Calculated properties

| Compound | Case | Functional | Remark | Result |
|---|---|---|---|---|
| the gas-phase dissociative electron attachment e⁻ + MnCp(CO)2(NCMe) → Mn(CO)2(NCMe) + Cp⁻ | NCMe: acetonitrile | ωB97M-V//ωB97X-D3(BJ) | not checked against measurements; the double hybrid and the other functionals disagree; spin-contaminated | thermodynamic energy threshold E_thr at 0 K 2.00 eV |
| the aqueous cleavage of the Si-O bond of Si(OSiH3)F2-OSiH3 (a cluster model of SiO2) by HF2⁻ | 6 further explicit waters, etchant at 1 mol/L, associative path | B3LYP-D4/C-PCM | this method missed its lab check | Gibbs free energy increase at 25 °C between the two points that define the ωB97M-V barrier 44.1 kJ mol⁻¹ |
| amorphous InGaZnO4 with an areal OH density of 6.9 groups/nm² | reaction O-H* + O-WCl4* → (O)2WCl3* + HCl (later ligand exchange; following O-H* + WCl5 → O-WCl4* + HCl; the grafted W is bonded to one O and one OH of the surface), 1.16 nm² cell | r2SCAN+rVV10 | this method missed its lab check on barriers; charge probably enters the slab's conduction band, so it's sensitive to the k-mesh and method; may be largely strain; one patch of a glass that a learned potential made; other bonds change too; the reference surface relaxed to a lower form; the saddle covers only part of the step; the starting fragment isn't quite the equation's | overall reaction barrier, maximum energy rise from any state to a subsequent state, including product desorption 1.49 eV |
| amorphous In-Ga oxide (In:Ga = 1:2) | In atom (with a share of the trapped electrons; neighbours O at 2.14, 2.18, 2.25 and 2.31 Å; nearest metal Ga at 2.71 Å; 1.82 Å from the defect) at an O vacancy (charge 0; the missing O was bonded to 1 In and 2 Ga; nearest metals Ga at 1.7 Å, In at 1.8 Å, Ga at 2.4 Å, Ga at 3.4 Å and Ga at 3.4 Å) | r²SCAN | such values missed their lab check, which had only other elements; a learned potential made the glass; it may ionize in a larger cell | ¹¹⁵In quadrupole coupling C_Q (eQV_zz/h) -232 MHz; electric-field-gradient (EFG) asymmetry η 0.78 |
| Si0.5Ge0.5(100), with OH on each dimer's Si and H on its Ge, on alternate sides of the row | etch step (*GeH)(*Si)2Si(OH) + HCl(g) → (*GeH)(*Si)SiCl(OH) + *SiH (HCl breaking the Si-Si back bond), at a site where one Si atom starts bonded to O at 1.66, Si at 2.35, Si at 2.37, Ge at 2.47 Å, 1.22 nm² cell | r2SCAN+rVV10 | this method missed its lab check on barriers; a lower path may exist; one random arrangement of the alloy | energy barrier from the adsorbed state 1.49 eV; energy of the transition state relative to the isolated reactants 1.02 eV; reverse reaction barrier 1.69 eV |
| hydroxylated (001) surface of anatase TiO2 with 4.7 terminal OH groups per nm² | C atom (in C11H18OTi; bonded to 3 H and O) of the adsorbed product of the step O-H* + O-Ti(C5Me5)(OMe)2* → (O)2Ti(C5Me5)(OMe)* + MeOH (earlier: Ti(C5Me5)(OMe)3 binds at O-H and loses OMe as MeOH), coverage 0.78 per nm² | HSE06 ΔSCF on r2SCAN+rVV10 geometries | its lab check passed, but had no case like this; the real surface's full reconstruction is left out; the product may have lower forms | E_B(C 1s) (adsorbate-free surface E_vac = 0, calibrated to one experimental line) 291.87 eV |
| the reaction Ru(C2H5)Cp(CO)2* → Ru(C2H5)(CO)2* + (Cp)* on Ru(0001) precovered with 10.1 H per nm² | 1.59 nm² cell | optB88-vdW//rev-vdW-DF2 | the same calculation in rev-vdW-DF2 missed its lab check on clean surfaces' barriers; the barrier may be too high, as the path starts above the reactants' lowest state; the search may have missed a lower arrangement of the layer; DFT didn't follow the whole path | energy barrier for the surface reaction from the adsorbed initial state 1.39 eV; saddle-point energy with respect to the gaseous reactant -0.99 eV |
| amorphous In-Ga-Zn oxide (In:Ga:Zn = 1:3:2) | O atom (neighbours Ga at 1.91 Å (which has 4 O), Ga at 2.02 Å (5 O), Zn at 2.24 Å (4 O), In at 2.26 Å (6 O); 2.18 Å from the defect) at an O vacancy holding one H (charge +1; as H on metal; the missing O was bonded to 2 Ga and 2 Zn; nearest metals Zn at 1.7 Å, Ga at 1.9 Å, Ga at 2.3 Å, Zn at 2.4 Å and Ga at 3.4 Å) | r2SCAN ΔSCF | not checked against measurements; a learned potential made the glass; without the cell's charged background, about 0.2 eV higher per unit of positive charge | E_B(O 1s) − ⟨E_B(O 1s, defect-free film)⟩ -0.23 eV |
| a shorted capacitor of wurtzite AlN (0001) between Ti-ended TiN(111) electrodes | 8 cation planes thick, rock-salt TiN strained to fit the film, abrupt single-domain model, with 1/3 N added for each outermost cation at its top interface, polarized toward the top interface | PBEsol with a finer k-mesh on r2SCAN+rVV10 geometries | not checked against measurements; includes any change in the interface's reconstruction | uncorrected N incorporation energy at the stoichiometric interface, referenced to N2 at 0 K -1.86 eV per N added |
| Si(100)-(2×1), with one OH and one H on each dimer, and every OH on the same side of the row | band of the bend of OH bonded to Si (mixed with the Si-O stretch of OH bonded to Si; 3 modes per cell) at the reacting site before the step O-H* + HfCl4 → O-HfCl3* + HCl, 1.2 nm² cell | r2SCAN+rVV10 | - | intensity-weighted centroid of the harmonic frequencies 911 1/cm; harmonic freq. (deuterated, H → D) 667 1/cm |
| gas-phase dissociative ionization e⁻ + BMe2(CH2SiMe3) → BMe2 + CH2SiMe3⁺ (rearranged) + 2 e⁻ | - | ωB97M-V//ωB97X-D3(BJ) | not checked against measurements | thermodynamic energy threshold E_thr at 0 K 10.91 eV |
| Si vacancy near the SiO2/Si(111) interface | 0.9 Å into the Si from interface 1, at a site bonded to 1 O + 3 Si | HISS | one site in one model; includes a wider rearrangement of the stack; the carrier is trapped on other atoms nearby; its rebonding leaves an atom further out short of a bond; a broken-symmetry spin state; the same calculation in HSE06 missed its lab check | effective correlation energy U_eff at charge state -1 0.76 eV |